Calculations on zinc-blende manganese telluride (at 3 GPa) with r²SCAN yield a theoretical VBM–CBM gap of 0.33 eV. Measurements on MnTe (zincblende, F-43m) find a band gap of 3.2 eV (film).
Calculations on Al$_2$CuNi$_2$Pt (space group P4mm) with PBE yield a theoretical VBM–CBM gap of 0.00 eV.
Calculations on a sheet of BiSbTe3 with RPBE yield a theoretical VBM–CBM gap of 0.89 eV.
With PBE, we obtain for MgTiCl3 (space group Cmcm) a theoretical VBM–CBM gap of 0.00 eV.
With HSE06@PBE, we obtain for zinc-blende aluminum arsenide (space group F$\bar{4}$3m) (-2% uniaxial strain along [111]) a theoretical VBM–CBM gap of 1.98 eV. As measured, unstrained AlAs (F-43m) has a band gap of 2.15 eV (300 K).
Calculations on Li$_2$SnF$_6$ (lithium hexafluorostannate) (space group P$\bar{3}$1m) (+1% uniaxial strain along [11-20]) with PBEsol yield a theoretical VBM–CBM gap of 4.89 eV.
Calculations on Al$_2$YLaO$_6$ (space group I$\bar{4}$2m) with HSE06 yield a theoretical VBM–CBM gap of 5.20 eV.
Calculations on Ba2CaAs2 (space group Cmc21) with HSE06@PBE yield a theoretical VBM–CBM gap of 1.56 eV.
With AM05, we obtain for SnSi$_4$Ge$_5$ (space group I$\bar{4}$) (-1% uniaxial strain along [001]) a theoretical VBM–CBM gap of 0.53 eV.
With PBE, we obtain for ZnCoO$_2$ (space group P$\bar{4}$m2) a theoretical VBM–CBM gap of 0.00 eV.
Calculations on La2CoSiO6 (space group P4/mmm) (on the lattice of La2CoTiO6) with vdW-DF yield a theoretical VBM–CBM gap of 0.00 eV.
Calculations on GaIn$_3$N$_4$ (space group P6$_3$mc) with WC yield a theoretical VBM–CBM gap of 0.17 eV.
Calculations on SnSi$_2$O$_6$ (space group C2) with HSE03 yield a theoretical VBM–CBM gap of 5.00 eV.
With HSE06@PBE, we obtain for CdCa$_3$Rb$_4$Cl$_{12}$ (space group Im$\bar{3}$m) (-0.75% uniaxial strain along [001]) a theoretical VBM–CBM gap of 6.19 eV.
With PBE, we obtain for In$_6$PSb$_5$ (space group P$\bar{4}$m2) a theoretical VBM–CBM gap of 0.00 eV.
Calculations on GaAuI$_4$ (space group C2/m) (at 3 GPa) with revPBE+D3(BJ) yield a theoretical VBM–CBM gap of 0.19 eV.
With PBE, we obtain for SiGe (space group R$\bar{3}$m) (+3% uniaxial strain along [11-20]) (remark: doubtful: the gap is so narrow that the bands may be crossed or inverted) a theoretical VBM–CBM gap of 0.09 eV. In experiments on Si0.5Ge0.5 (alloy, amorphous), the optical gap is 1.43 eV (film, hydrogenated a-Si,Ge:H, about 50 at.% Ge, magnetron sputtered, Tauc plot).
With r²SCAN, we obtain for rutile vanadium dioxide (space group P4$_2$/mnm) (no spin) a theoretical VBM–CBM gap of 0.00 eV. When VO2 (monoclinic M) is measured, the band gap is 0.7 eV (approximate, insulating low-temperature phase).
With mBJ, we obtain for Ge$_2$Si (space group Imma) a theoretical VBM–CBM gap of 1.02 eV.
Calculations on Ga$_3$PAs$_2$ (space group P6$_3$mc) (+0.8% biaxial strain in the (10-10) plane) with HSE06@PBE yield a theoretical VBM–CBM gap of 1.48 eV.
With HSEsol, we obtain for Cu$_2$CsCl$_3$ (space group Cmcm) (on the lattice of CsCu2Br3) a theoretical VBM–CBM gap of 3.49 eV.
With GW (G0W0@PBE), we obtain for cubic perovskite lanthanum aluminate (+3% uniaxial strain along [110]) a theoretical VBM–CBM gap of 4.38 eV. When unstrained LaAlO3 (amorphous) is measured, the band gap is 5.6 eV.
Calculations on VMnBa$_2$O$_6$ (space group Pmm2) with HSE06 yield a theoretical VBM–CBM gap of 0.00 eV.
With BLYP, we obtain for PbNiC (space group F$\bar{4}$3m) a theoretical VBM–CBM gap of 0.00 eV.
With optB86b-vdW, we obtain for Ni6MoSi6 (space group P6/mmm) a theoretical VBM–CBM gap of 0.00 eV.
Calculations on SbB$_5$N$_6$ (space group P$\bar{6}$m2) with LAK yield a theoretical VBM–CBM gap of 0.00 eV.
With PBEsol, we obtain for NbTaLi$_2$O$_6$ (space group C2) (+1% biaxial strain in the (100) plane) a theoretical VBM–CBM gap of 3.80 eV.
With PBEsol+D3(BJ), we obtain for SiO2 (space group I-4) a theoretical VBM–CBM gap of 5.85 eV. Experimentally, SiO2 (phase not stated) has a band gap of 9.0 eV (indirect).
Calculations on Cu$_2$GeTe$_3$ (copper germanium telluride) (space group Cc) with r²SCAN yield a theoretical VBM–CBM gap of 0.00 eV.
Calculations on Sn$_2$ZrS$_6$ (space group P$\bar{3}$m1) (at 3 GPa) with HSE06 yield a theoretical VBM–CBM gap of 1.37 eV.
Calculations on Pb$_2$HfBa$_3$O$_9$ (space group P4/mmm) with r²SCAN yield a theoretical VBM–CBM gap of 0.00 eV.
With LDA, we obtain for GaCa$_4$Sb (space group R$\bar{3}$m) a theoretical VBM–CBM gap of 0.00 eV.